First-principles data

Compound	Symmetry	Functional	Result
CuFe2InSe4	I-42m	r2SCAN+U and PBEsol+U	max. longitudinal piezo coefficient e 0.06 C/m²; maximum longitudinal piezoelectric strain coefficient 0.9 pC/N; maximum shear piezoelectric coefficient d 1.6 pC/N; absolute hydrostatic piezoelectric constant dh 0.0 pC/N; maximum g33 over all directions 8.4 mV m/N; maximum thickness-mode electromechanical coupling coefficient k_t² 0.0 %
Cu6TaNbTe8	P-4m2	r2SCAN+rVV10 and r2SCAN	max. longitudinal piezo coefficient e 0.11 C/m²; maximum longitudinal piezoelectric strain coefficient 2.2 pC/N; maximum shear piezoelectric coefficient d 3.8 pC/N; absolute hydrostatic piezoelectric constant dh 0.0 pC/N; maximum g33 over all directions 25.8 mV m/N; maximum thickness-mode electromechanical coupling coefficient k_t² 0.2 %
ZrGeTe4	Cmc21	r2SCAN+rVV10 and r2SCAN	max. longitudinal piezo coefficient e 0.33 C/m²; maximum longitudinal piezoelectric strain coefficient 8.2 pC/N; maximum shear piezoelectric coefficient d 12.8 pC/N; absolute hydrostatic piezoelectric constant dh 6.9 pC/N; maximum g33 over all directions 67.2 mV m/N; maximum thickness-mode electromechanical coupling coefficient k_t² 1.9 %
SrMgF4	Cmc21	r2SCAN	max. longitudinal piezo coefficient e 0.88 C/m²; absolute hydrostatic piezoelectric constant dh 2.1 pC/N; maximum g33 over all directions 143 mV m/N; maximum thickness-mode electromechanical coupling coefficient k_t² 6.6 %; maximum squared thickness-shear coupling factor 35.3 %; highest e31,f under substrate clamping 1.74 C/m²